We ran PET-MAD-S 1.6 (machine-learned potential) on Li3Rh6Si2Ge [Immm] and found that its volume is 12 Å³/atom.
We ran EAM (force field) on ordered Mo<sub>0.5</sub>W<sub>0.5</sub>Au<sub>4</sub> [Cmmm] and found that its bulk modulus is 157 GPa.
When Ga<sub>2</sub>AlP<sub>3</sub> [P3m1] is calculated with LDA, the calculated smallest direct gap is 1.459 eV.
When MgZn<sub>2</sub>SeTe<sub>2</sub> [P3m1] is calculated with LDA, the elastic constant C13 is 33.73 GPa, the elastic constant C33 is 97.73 GPa, the elastic constant C44 is 16.95 GPa, the Poisson's ratio (Hill average) is 0.325, the longitudinal speed of sound in a polycrystal is 3.961 km/s and the transverse speed of sound in a polycrystal is 2.016 km/s.
When B<sub>2</sub>NAs [P-4m2] (at 7.5 GPa) is calculated with PBEsol, the calculated band gap is 0.0 eV.
We ran HSE06 on ordered Cd<sub>3</sub>BeSe<sub>2.5</sub>Te<sub>1.5</sub> [P3m1] and found that its calculated smallest direct gap is 0.943 eV and its hole mass (harmonic mean over directions) is 0.331 m_e.
We ran r2SCAN+rVV10 on Pb<sub>3</sub>Si<sub>5</sub> [I-42m] and found that its density of states within about 0.2 eV of the Fermi level is 0.020 states/eV per atom.
When Mg6CdO7 [Immm] is calculated with HSE12, the calculated band gap is 4.6 eV.